Relaxed structures from a DFT study of Ni on In's site at the In core of the 30° Shockley partial in InP (F-43m)

They can include metastable forms and reference structures, such as a clean host or a free molecule. Learned potentials proposed many of the starting structures, and made any amorphous part.

The defect in the dipole's cell (In287NiP288, charge +3, net moment 2 μB), relaxed in r2SCAN:
576
Lattice="22.3452 -20.4671 0.9988 21.172 20.4671 -0.9253 0 0 16.707" pbc="T T T"
P 13.006 9.782 -0.399
P 27.514 9.784 -0.253
In 15.43 10.631 -0.282
In 29.914 10.634 -0.344
P 15.458 13.203 -0.272
P 17.895 6.389 -0.223
P 25.145 6.375 -0.18
In 20.312 7.228 -0.184
In 27.541 7.237 -0.233
P 20.283 9.784 -0.211
In 22.696 10.63 -0.203
P 22.697 13.186 -0.177
In 17.887 14.043 -0.191
In 25.104 14.036 -0.207
P 22.814 2.966 -0.087
In 17.97 3.837 -0.145
In 25.209 3.823 -0.102
P 17.949 16.607 -0.111
P 25.126 16.59 -0.132
In 20.38 17.468 -0.084
In 15.865 0.441 0.042
P 13.526 -0.481 0.14
P 20.56 -0.429 0.056
P 27.867 -0.434 0.097
In 22.965 0.416 0.055
In 30.253 0.475 0.138
P 25.591 -3.836 0.223
In 20.711 -2.981 0.18
In 13.552 -3.034 0.29
In 28.005 -2.99 0.282
P 30.524 -7.242 0.406
P 32.96 -3.762 0.418
In 11.179 -6.564 0.475
In 32.938 -6.356 0.508
P 11.229 -4.051 0.487
P 8.743 -7.294 0.612
In 6.346 -3.011 0.727
In 35.386 -2.913 0.79
P 6.383 -0.448 0.859
In 4.049 0.464 0.973
P 42.901 -0.436 1.066
P 35.424 -0.321 1.085
In 40.506 0.432 1.119
P 4.404 2.997 1.229
In 6.859 3.825 1.297
P 6.92 6.382 1.418
In 35.908 3.9 1.476
P 35.965 6.438 1.534
P 9.971 -0.639 1.625
In 9.359 7.191 1.62
P 11.893 2.917 1.717
P 33.566 2.895 1.708
In 31.149 7.291 1.722
P 31.139 9.828 1.734
In 11.794 10.651 1.672
In 14.304 3.821 1.849
P 14.245 6.379 1.769
P 28.764 6.402 1.849
P 16.651 9.79 1.816
In 26.309 10.633 1.843
In 28.799 3.856 1.921
P 21.526 6.378 1.913
In 16.667 7.228 1.854
In 23.933 7.227 1.907
P 23.904 9.781 1.884
In 19.072 10.632 1.874
P 19.089 13.193 1.897
P 26.305 13.185 1.868
In 21.506 14.043 1.919
Ni 33.65 0.688 1.985
P 19.189 2.977 1.966
P 26.426 2.966 1.991
In 21.597 3.824 1.99
P 21.56 16.603 1.998
In 23.975 17.467 1.981
P 24.201 -0.442 2.15
In 12.243 0.406 2.142
In 19.363 0.429 2.15
In 26.592 0.417 2.141
In 21.942 -16.613 2.223
P 16.962 -0.424 2.191
P 31.653 -0.297 2.179
P 19.525 -17.481 2.26
P 22.008 -14.057 2.319
In 24.428 -13.206 2.331
In 22 -6.391 2.343
P 21.938 -3.835 2.273
In 17.109 -2.977 2.301
In 24.348 -2.995 2.291
In 17.207 -13.186 2.375
P 17.202 -10.637 2.412
P 24.453 -10.644 2.369
In 19.614 -9.788 2.367
In 26.875 -9.8 2.42
P 19.588 -7.234 2.355
P 26.877 -7.232 2.395
In 14.758 -6.397 2.44
P 14.715 -3.843 2.405
P 29.286 -3.8 2.387
In 31.7 -2.882 2.449
In 29.3 -6.38 2.474
In 9.962 -3.103 2.469
P 31.726 -10.697 2.568
In 12.377 -9.805 2.557
P 12.361 -7.262 2.601
P 34.16 -7.232 2.613
In 7.535 -6.441 2.708
In 36.586 -6.395 2.797
P 7.559 -3.891 2.766
In 7.815 0.424 2.793
P 36.633 -3.814 2.859
In 39.082 -2.994 2.971
P 2.95 -0.44 3.077
In 0.564 0.436 3.119
In 36.835 0.481 3.146
P 39.222 -0.428 3.163
P 8.133 2.923 3.37
P 37.103 3.008 3.525
In 34.778 7.282 3.639
In 10.593 3.715 3.745
In 32.367 3.912 3.736
P 10.584 6.301 3.73
P 32.373 6.446 3.784
In 13.001 7.201 3.839
P 13.006 9.779 3.778
In 29.926 10.659 3.832
In 27.547 7.248 3.937
P 27.526 9.797 3.924
In 15.427 10.635 3.891
P 15.449 13.208 3.895
P 15.53 2.969 3.975
P 30.017 2.998 4.007
In 17.954 3.819 4.037
P 17.888 6.377 3.955
P 25.153 6.382 3.996
In 20.305 7.225 3.994
P 20.284 9.784 3.966
In 22.698 10.635 3.974
P 22.712 13.195 4
In 17.878 14.042 3.981
In 25.122 14.053 3.969
P 25.184 16.614 4.044
P 22.822 2.97 4.088
In 25.214 3.83 4.069
P 17.934 16.607 4.056
In 20.362 17.464 4.091
P 20.603 -0.434 4.228
P 27.821 -0.449 4.245
In 15.669 0.425 4.241
In 22.995 0.421 4.228
In 30.189 0.454 4.16
P 23.126 -17.476 4.307
In 25.552 -16.616 4.323
In 18.342 -16.6 4.354
P 25.626 -14.059 4.423
In 20.809 -13.195 4.412
P 23.217 -7.237 4.438
In 18.384 -6.389 4.446
P 18.327 -3.836 4.382
P 25.584 -3.841 4.396
In 20.728 -2.986 4.357
In 28 -3.003 4.443
P 13.228 -0.435 4.367
P 18.394 -14.049 4.451
In 28.053 -13.219 4.497
P 28.088 -10.654 4.519
P 20.818 -10.639 4.452
In 16.007 -9.791 4.512
In 23.235 -9.795 4.452
P 15.98 -7.244 4.51
In 25.636 -6.402 4.47
In 13.479 -2.984 4.471
P 13.604 -10.652 4.608
In 30.514 -9.818 4.635
P 30.526 -7.237 4.581
P 32.972 -3.763 4.577
In 11.115 -6.353 4.662
In 32.943 -6.359 4.675
P 11.06 -3.765 4.68
P 8.737 -7.26 4.79
In 6.432 -3.005 4.896
In 35.418 -3.014 4.964
P 6.72 -0.444 4.986
In 4.274 0.423 5.118
P 42.837 -0.44 5.239
P 35.71 -0.444 5.284
In 40.453 0.441 5.271
P 4.439 2.977 5.395
In 6.881 3.808 5.454
In 35.982 3.939 5.631
P 6.929 6.371 5.58
In 33.539 0.672 5.717
P 35.981 6.468 5.719
In 9.362 7.191 5.788
In 11.793 10.65 5.847
P 11.843 2.883 5.925
P 33.564 3.153 5.871
P 14.232 6.356 5.95
In 31.15 7.276 5.883
P 31.141 9.817 5.901
In 14.276 3.79 6.038
P 28.763 6.401 6.023
In 16.656 7.217 6.029
P 16.645 9.783 5.989
In 19.068 10.629 6.049
In 26.306 10.628 6.018
P 19.194 2.977 6.139
In 28.797 3.856 6.082
P 21.527 6.378 6.088
In 23.933 7.226 6.082
P 23.902 9.779 6.06
P 19.086 13.193 6.068
P 26.298 13.178 6.05
In 21.505 14.045 6.09
In 23.977 17.477 6.139
P 26.426 2.968 6.166
In 21.601 3.825 6.163
P 21.562 16.606 6.164
P 16.979 -0.434 6.289
P 24.204 -0.44 6.335
P 31.397 -0.435 6.335
In 19.373 0.428 6.286
In 26.596 0.421 6.319
P 19.51 -17.478 6.431
In 21.93 -16.611 6.399
P 21.999 -14.056 6.494
In 24.418 -13.202 6.509
P 24.445 -10.644 6.544
In 19.621 -9.781 6.547
P 19.59 -7.228 6.539
In 22.002 -6.389 6.523
P 14.715 -3.854 6.53
P 21.94 -3.833 6.458
In 17.107 -2.985 6.457
In 24.351 -2.994 6.47
In 17.222 -13.168 6.552
P 17.209 -10.622 6.598
In 26.868 -9.809 6.599
P 26.862 -7.245 6.572
In 14.762 -6.405 6.596
P 29.254 -3.837 6.561
In 31.678 -3 6.621
In 12.108 0.4 6.563
P 31.726 -10.697 6.741
In 12.377 -9.813 6.686
P 12.363 -7.271 6.687
In 29.284 -6.41 6.652
P 34.159 -7.234 6.788
In 7.529 -6.454 6.9
In 9.928 -3.102 6.909
In 36.592 -6.421 6.986
P 7.528 -3.909 6.987
P 36.647 -3.846 7.058
In 39.094 -3.014 7.156
P 2.969 -0.427 7.168
In 0.571 0.436 7.239
In 7.675 0.44 7.219
P 39.287 -0.45 7.371
In 36.941 0.484 7.4
P 8.088 2.958 7.572
P 9.93 -0.63 7.734
P 37.108 3.017 7.704
In 34.778 7.32 7.818
In 10.56 3.735 7.941
P 10.573 6.315 7.908
In 32.33 3.961 7.976
P 32.369 6.483 7.972
In 12.996 7.203 8.015
P 13.005 9.78 7.954
In 29.917 10.629 8.005
P 15.56 2.974 8.149
P 17.894 6.391 8.131
In 27.542 7.237 8.116
P 20.282 9.786 8.142
P 27.516 9.783 8.1
In 15.43 10.626 8.071
P 15.459 13.197 8.082
In 25.103 14.036 8.146
P 30.002 3.007 8.187
In 17.97 3.838 8.209
In 25.209 3.823 8.247
P 25.147 6.374 8.173
In 20.312 7.229 8.17
In 22.695 10.63 8.15
P 22.695 13.187 8.177
In 17.887 14.038 8.161
P 17.951 16.604 8.241
P 25.124 16.59 8.222
P 22.815 2.966 8.265
In 20.383 17.468 8.27
P 27.806 -0.455 8.432
P 20.562 -0.428 8.408
In 15.866 0.441 8.396
In 22.967 0.416 8.405
In 30.153 0.475 8.396
P 23.129 -17.478 8.474
In 18.354 -16.598 8.536
In 25.559 -16.62 8.482
In 20.712 -2.98 8.532
P 13.526 -0.48 8.494
P 25.627 -14.063 8.589
P 18.398 -14.048 8.629
In 20.813 -13.195 8.592
P 20.822 -10.641 8.63
In 23.237 -9.797 8.632
P 23.218 -7.24 8.616
In 18.372 -6.379 8.624
In 25.635 -6.405 8.649
P 18.305 -3.825 8.56
P 25.582 -3.844 8.574
In 13.552 -3.034 8.643
In 27.997 -3.012 8.625
In 28.058 -13.235 8.664
P 28.087 -10.667 8.694
In 15.996 -9.775 8.69
P 15.962 -7.225 8.692
P 13.58 -10.606 8.786
In 30.513 -9.829 8.813
P 30.522 -7.248 8.759
In 11.179 -6.565 8.829
P 11.229 -4.051 8.841
P 32.966 -3.778 8.763
In 32.942 -6.378 8.856
P 8.744 -7.298 8.965
In 6.345 -3.012 9.081
In 35.415 -3.024 9.144
P 6.38 -0.449 9.213
In 4.045 0.463 9.325
P 42.909 -0.436 9.419
P 35.688 -0.445 9.462
In 40.52 0.436 9.468
P 4.401 2.996 9.583
In 6.857 3.823 9.65
In 35.987 3.948 9.813
P 6.918 6.38 9.772
P 35.983 6.474 9.886
P 9.969 -0.639 9.979
In 33.544 0.678 10.004
In 9.357 7.188 9.973
In 11.792 10.643 10.026
P 11.893 2.917 10.071
P 33.568 3.16 10.066
P 14.244 6.379 10.123
In 31.147 7.292 10.079
P 31.14 9.828 10.088
In 14.303 3.821 10.203
P 28.763 6.404 10.203
In 16.666 7.228 10.208
P 16.649 9.79 10.172
P 23.905 9.781 10.237
In 19.071 10.631 10.228
In 26.31 10.631 10.196
P 26.305 13.184 10.221
P 19.191 2.977 10.319
P 26.422 2.966 10.345
In 21.599 3.824 10.344
In 28.789 3.861 10.274
P 21.527 6.378 10.267
In 23.934 7.226 10.261
P 19.087 13.192 10.252
In 21.505 14.043 10.273
In 23.974 17.467 10.335
P 21.558 16.603 10.354
P 16.965 -0.423 10.545
P 24.195 -0.444 10.505
P 31.392 -0.439 10.531
In 12.242 0.406 10.495
In 19.367 0.429 10.504
In 26.582 0.418 10.503
P 19.522 -17.478 10.612
In 21.942 -16.615 10.575
P 21.937 -3.834 10.627
In 24.347 -2.997 10.646
P 22.005 -14.059 10.672
In 17.226 -13.166 10.728
In 24.426 -13.211 10.685
P 24.446 -10.652 10.722
In 19.621 -9.781 10.72
P 19.589 -7.229 10.708
P 26.861 -7.249 10.749
In 22.001 -6.389 10.696
P 29.249 -3.842 10.742
In 17.11 -2.976 10.655
P 17.209 -10.622 10.766
In 26.868 -9.814 10.774
In 14.758 -6.396 10.794
In 29.282 -6.415 10.83
P 14.716 -3.843 10.758
In 9.961 -3.104 10.822
In 31.672 -3.011 10.809
P 31.724 -10.701 10.922
In 12.38 -9.805 10.911
P 12.362 -7.262 10.954
P 34.159 -7.241 10.969
In 7.537 -6.445 11.061
P 7.559 -3.894 11.119
In 7.813 0.424 11.146
In 36.592 -6.424 11.164
P 36.644 -3.847 11.237
In 39.092 -3.015 11.332
P 2.949 -0.44 11.432
P 39.285 -0.449 11.536
In 0.563 0.436 11.478
In 36.94 0.489 11.585
P 8.132 2.922 11.724
P 37.107 3.023 11.885
In 34.787 7.284 12.003
In 10.592 3.715 12.098
P 10.583 6.3 12.085
P 13.004 9.778 12.135
In 32.327 3.954 12.184
P 32.37 6.474 12.156
In 13 7.2 12.194
In 29.929 10.654 12.19
P 15.531 2.969 12.329
P 17.888 6.377 12.309
In 20.306 7.224 12.348
In 27.548 7.248 12.297
P 20.285 9.783 12.319
P 27.527 9.797 12.278
In 15.427 10.63 12.252
In 22.698 10.634 12.327
P 15.45 13.203 12.267
In 17.879 14.036 12.341
In 25.123 14.053 12.322
P 22.824 2.969 12.443
P 29.999 3 12.368
In 17.955 3.819 12.39
In 25.216 3.829 12.43
P 25.154 6.38 12.351
P 22.712 13.194 12.353
P 17.935 16.601 12.422
P 25.184 16.613 12.397
In 20.363 17.461 12.45
P 27.794 -0.457 12.614
P 20.607 -0.433 12.584
In 15.669 0.425 12.594
In 23.001 0.421 12.59
In 30.143 0.469 12.601
P 23.122 -17.477 12.663
In 18.356 -16.596 12.715
In 25.55 -16.618 12.677
P 18.328 -3.835 12.736
In 20.729 -2.985 12.712
P 13.228 -0.435 12.72
P 25.624 -14.061 12.778
P 18.396 -14.045 12.806
In 20.813 -13.194 12.767
P 20.818 -10.639 12.807
In 23.235 -9.796 12.807
P 23.213 -7.239 12.792
In 18.385 -6.387 12.801
In 25.631 -6.406 12.826
P 25.576 -3.845 12.752
In 13.479 -2.985 12.824
In 27.991 -3.013 12.807
In 28.051 -13.222 12.851
P 28.085 -10.658 12.874
In 16.009 -9.787 12.868
P 15.981 -7.241 12.865
P 30.523 -7.245 12.938
P 32.968 -3.776 12.944
P 13.606 -10.65 12.964
In 30.513 -9.824 12.991
In 11.116 -6.354 13.016
In 32.942 -6.374 13.035
P 11.06 -3.766 13.033
P 8.738 -7.263 13.145
In 6.432 -3.005 13.249
In 35.419 -3.013 13.326
P 6.72 -0.444 13.34
In 4.274 0.423 13.473
P 35.691 -0.44 13.644
P 42.846 -0.443 13.606
In 40.466 0.44 13.66
P 4.439 2.977 13.749
In 6.881 3.808 13.808
P 6.929 6.372 13.935
In 35.989 3.935 14.014
P 35.984 6.466 14.081
In 9.362 7.192 14.143
In 11.793 10.653 14.204
In 33.554 0.669 14.267
P 11.843 2.883 14.278
P 33.571 3.155 14.26
P 14.232 6.356 14.304
In 31.151 7.276 14.269
P 16.647 9.78 14.347
P 31.141 9.816 14.265
In 14.276 3.79 14.392
P 21.527 6.378 14.442
P 28.763 6.401 14.381
In 16.656 7.215 14.384
In 23.934 7.226 14.436
P 23.902 9.779 14.413
In 19.069 10.627 14.404
In 26.306 10.628 14.372
P 19.089 13.19 14.426
P 26.299 13.178 14.403
In 21.507 14.043 14.445
P 19.195 2.976 14.493
P 26.427 2.965 14.526
In 21.601 3.824 14.517
In 28.797 3.857 14.465
P 21.564 16.603 14.521
In 23.979 17.476 14.494
P 16.979 -0.434 14.643
In 19.373 0.427 14.64
P 24.212 -0.439 14.7
P 31.384 -0.441 14.712
In 26.609 0.419 14.709
P 19.509 -17.477 14.795
In 21.93 -16.611 14.758
P 21.941 -3.832 14.814
In 17.107 -2.985 14.811
In 24.351 -2.993 14.829
P 21.999 -14.056 14.851
In 17.223 -13.168 14.91
In 24.418 -13.202 14.864
P 24.444 -10.645 14.899
In 19.621 -9.781 14.902
P 19.59 -7.228 14.894
P 26.86 -7.246 14.926
In 22.003 -6.388 14.879
P 14.715 -3.854 14.884
P 29.247 -3.839 14.92
In 12.108 0.4 14.916
P 17.209 -10.623 14.953
In 12.377 -9.814 15.044
In 26.867 -9.81 14.954
P 12.363 -7.272 15.042
In 14.762 -6.405 14.951
In 29.28 -6.41 15.007
In 31.671 -3.006 14.989
P 31.726 -10.696 15.097
P 34.157 -7.231 15.151
In 7.529 -6.454 15.253
In 36.585 -6.402 15.349
P 7.529 -3.909 15.34
In 9.928 -3.102 15.263
P 36.63 -3.824 15.433
In 39.083 -3.011 15.515
P 2.974 -0.428 15.525
In 0.577 0.436 15.602
In 7.677 0.44 15.572
P 39.257 -0.448 15.737
In 36.892 0.461 15.824
P 8.089 2.959 15.925
P 9.931 -0.63 16.087
P 37.102 3.005 16.082
In 34.77 7.313 16.182
In 10.561 3.735 16.294
P 10.575 6.315 16.263
P 32.375 6.448 16.342
In 32.37 3.912 16.42
In 12.996 7.205 16.369
P 15.559 2.974 16.502
P 30.015 2.999 16.546
P 23.132 -17.478 16.83
In 25.561 -16.618 16.837
In 18.342 -16.602 16.901
P 25.629 -14.061 16.944
In 20.811 -13.196 16.948
P 18.305 -3.827 16.915
P 18.396 -14.051 16.985
In 28.06 -13.231 17.019
P 28.089 -10.663 17.048
P 20.822 -10.641 16.985
In 15.994 -9.779 17.046
In 23.238 -9.794 16.988
P 15.962 -7.229 17.046
P 23.222 -7.236 16.97
In 18.371 -6.381 16.979
In 25.64 -6.397 17.005
P 13.579 -10.612 17.142
In 30.514 -9.822 17.168
